| Formula | Symmetry | System | Functional | Remark | Formation energy [eV/atom] | observed |
|---|---|---|---|---|---|---|
| orthorhombic Ni₂MnFe | Pmma, no. 51 | 2 + 2 superlattice | PET-OMat-S (machine-learned potential) | not the ground state; doubtful: it relaxed to a cell whose proportions differ from the given one's by over 8% | -0.03 | - |
| orthorhombic barium trisulfide | Aea2, no. 41 | - | r²SCAN | - | -1.27 | - |
| orthorhombic SrPd₂Ga | Pmmn, no. 59 | - | r²SCAN | - | -0.75 | - |
| FeAuGa2 | Pmma | - | HSE06 | doubtful: it includes the strain energy of another functional's geometry | 0.02 | - |
| monoclinic Zr₂Ta₂Pt₄SiGe₃ | Pm, no. 6 | 1 + 1 superlattice | PET-OMAD-S (machine-learned potential) | - | -0.83 | - |
| tetragonal Fe₂Co₂Al₃Si | P4mm, no. 99 | 2 + 2 superlattice | MACE-MPA-0 (machine-learned potential) | - | -0.50 | - |
| tetragonal MoCr₅AlGa | P-4m2, no. 115 | 2 + 2 superlattice | MACE-MPA-0 (machine-learned potential) | - | -0.03 | - |
| Ni2Al | I4/mcm | - | HSE06 | - | -0.22 | - |
| L12 TiPt₃ | - | - | LDA | doubtful: it includes the strain energy of another functional's geometry | -0.86 | - |
| TaNbRu2Co2Al2 | P-4m2 | 1 + 1 superlattice | MACE-MPA-0 (machine-learned potential) | - | -0.52 | - |
| tetragonal NiAgIn₄ | P4/mbm, no. 127 | 2 + 2 superlattice | SevenNet-0 (machine-learned potential) | - | -0.09 | - |
| tetragonal HfTiPd₂Ni₂Al₂ | P-4m2, no. 115 | 1 + 1 superlattice | r2SCAN+rVV10 | doubtful: it includes the strain energy of another functional's geometry | -0.69 | - |
| tetragonal tin disulfide | I-42d, no. 122 | - | WC | - | -0.31 | SnS2 (P-3m1): formation enthalpy -40 kcal/mol (298 K) |
| hexagonal LaCmBr₆ | P-6, no. 174 | - | r²SCAN | doubtful: it includes the strain energy of another functional's geometry | -2.31 | - |
| LaFeGe3 | I4mm | - | GGA-PBEsol | - | -0.61 | - |
| DyCuOSe | P4/nmm | - | GGA-PBEsol | - | -1.95 | - |
| MgSnO3 | Cmcm | - | r²SCAN | - | -2.20 | - |
| orthorhombic Cs₂PdBi₂ | Cmcm, no. 63 | - | AM05 | doubtful: it includes the strain energy of another functional's geometry | -0.46 | - |
| triclinic Ag₂SnAsSe₂S₂ | P1, no. 1 | 1 + 1 superlattice | r²SCAN | - | -0.19 | - |
| orthorhombic CsRbMgCdSb₂ | Pmm2, no. 25 | 1 + 1 superlattice | r2SCAN+rVV10 | - | -0.62 | - |
| rhombohedral CdInSbSe | R3m, no. 160 | - | GGA-PBEsol | - | -0.29 | - |
| Al2SbAs | Cmmm | 1 + 1 superlattice | GGA-PBEsol | - | -0.19 | - |
| trigonal ordered Fe₂In₀.₅Ga₀.₅ | P-3m1, no. 164 | 1 + 1 superlattice | LDA | - | 0.06 | - |
| WMoAsPBr2 | P3m1 | 1 + 1 superlattice | r2SCAN+D3(BJ) | - | -0.22 | - |
| orthorhombic CoRhPt₄ | Cmmm, no. 65 | 1 + 1 superlattice | PET-OMat-S (machine-learned potential) | - | -0.06 | - |
| cubic PtGeSe | P2₁3, no. 198 | - | PET-MAD-S 1.6 (machine-learned potential) | - | -0.61 | - |
| monoclinic ordered SnS₀.₂₅Se₀.₇₅ | Pm, no. 6 | - | r2SCAN+rVV10 | - | -0.49 | - |
| trigonal Ba₂AlGaSn₂H₂ | P3m1, no. 156 | 2 + 2 superlattice | r2SCAN+D3(BJ) | doubtful: it includes the strain energy of another functional's geometry | -0.63 | - |
| trigonal Hf₃Zr₃CN | P312, no. 149 | 2 + 2 superlattice | PET-OMAD-S (machine-learned potential) | - | -0.77 | - |
| hexagonal AgAuIn₄ | P-6m2, no. 187 | 1 + 1 superlattice | PET-OMAD-S (machine-learned potential) | - | -0.03 | - |
| orthorhombic VWB₂ | Imm2, no. 44 | - | PET-OMat-S (machine-learned potential) | - | 0.06 | - |
| orthorhombic TlRbLi₂TeSe | Pmm2, no. 25 | 3 + 3 superlattice | r2SCAN-L | doubtful: it includes the strain energy of another functional's geometry | -1.05 | - |